Q: What does r2SCAN-D4/SMD//B3LYP-D4 give for the aqueous cleavage of the Zn-O bond of Zn(OH)(H2O)2-OZn(OH)(H2O)2 (a cluster model of an oxide of In, Ga, Zn or Sn, such as IGZO or ITO) by HF with H3O⁺ (3 further explicit waters, etchant at 1 mol/L, its parts already together, a path on which the metal first binds the new group) (remark: this method missed its lab check; includes the metal's uptake of water; the metal may hold too few waters; forms with a further bridge, which can be much lower, were left out)?
A: The G(intermediate) − G(separated reactants) at 25 °C (bond intact, new non-aqua ligand on the metal) is -104.9 kJ mol⁻¹.

Q: What does harmonic transition-state theory on rev-vdW-DF2 give for the reaction CO2* → CO* + O* on Ir(211) precovered with 7.3 CO per nm² (1.09 nm² cell) (remark: this method missed its lab check on clean surfaces' barriers; the layer rearranges into a lower form than its reference; the layer has a lower arrangement that the search missed; the barrier may be too high, as the path starts above the reactants' lowest state; counts from the reactant's rearranged layer)?
A: The 200 °C forward rate constant, log10(k/s⁻¹) is 4.4, the 300 °C forward rate constant, log10(k/s⁻¹) is 6.0 and the 400 °C forward rate constant, log10(k/s⁻¹) is 7.2.

Task: estimate the r2SCAN+rVV10 result for (0001)-oriented wurtzite Ga0.67Sc0.33N between shorted (110)-oriented tungsten electrodes (8 cation planes thick, ordered alloy with zigzag chains of the rarer cation, bcc W strained to fit the film, single domain, at the interface that the polarization points away from) (remark: not checked against measurements; an interface reacted).
Answer: 2D density of N(film)···W(electrode) close contacts 23.5 per nm², shortest contact distance between film N and electrode W atoms 1.95 Å, interatomic distance averaged over N(film)···W(electrode) contacts 2.20 Å, 2D density of Ga(film)···W(electrode) close contacts 18.8 per nm², shortest contact distance between film Ga and electrode W atoms 2.65 Å and interatomic distance averaged over Ga(film)···W(electrode) contacts 2.97 Å

Q: What does r2SCAN on HSE06 geometries give for the V_O–F_O pair in α-quartz germanium(IV) oxide (charge 0, spin 1/2, about C1 symmetry, nucleus: O with 2 Ge at 1.73 to 1.78 Å, 1.78 Å from the atom with the most spin, the higher in isotropic coupling's size of 2 such) (remark: this charge is never the stable one; in a test radical the isotropic part was over 25% off the all-electron value)?
A: The a_iso(¹⁷O) is -61.9 MHz and the ¹⁷O anisotropic hfi parameter (A∥ − a)/2 is -12.7 MHz.

Q: What does PBEsol on HSE06 geometries give for the Ge_Ga–Fe_Ga pair in wurtzite gallium mononitride (q = 0, S = 2, approximate C1 symmetry)?
A: The integrated spin density summed over all Fe sites is 3.43 electrons, the integrated spin density summed over all Ga sites is 0.10 electrons, the integrated spin density summed over all Ge sites is 0.01 electrons and the integrated spin density summed over all N sites is 0.46 electrons.

Q: What does PBEsol on HSE06 geometries give for Cr on Ti's site in anatase TiO2 [I41/amd] (charge +2, spin 1, about Cs symmetry, nucleus: O with 1 Cr at 1.78 Å and 2 Ti at 2.02 Å, 1.78 Å from the atom with the most spin) (remark: a lower, rearranged state exists; the ground state is unsure; not a gapped ground state in this method)?
A: The a_iso(¹⁷O) is 1.55 MHz, the ¹⁷O anisotropic hfi parameter (A∥ − a)/2 is -3.20 MHz, the ¹⁷O quadrupole coupling constant is -1.54 MHz and the local spin population from Voronoi analysis is -0.010 electrons.

Task: estimate the DFT (r2SCAN) result for Re migration by the interstitial mechanism in W2N [I41/amd].
Answer: Q_Bader(Re), lowest-energy state -0.56 e, μ(Re) in the lowest-energy state 0 μB, ΔV_rel (ground state) 25.6 Å³, shortest Re-W distance in the lowest-energy state 2.36 Å and shortest Re-N distance in the lowest-energy state 2.59 Å

Task: estimate the PBE0-D3(BJ)/SMD//B3LYP-D4 result for the aqueous reaction of water with the SiGe model cluster Si(OH)F2-GeH3 that breaks the Si–Ge bond (extra explicit H2O: 3, medium: pure water, mechanism: associative) (remark: this method missed its lab check; in ωB97M-V/SMD it lies below a neighboring minimum, so is no barrier from that side).
Answer: Gibbs energy ΔG of transition state 3 (involving 2 hydrogen transfers) at 25 °C referenced to the reactants at infinite separation 42.6 kJ mol⁻¹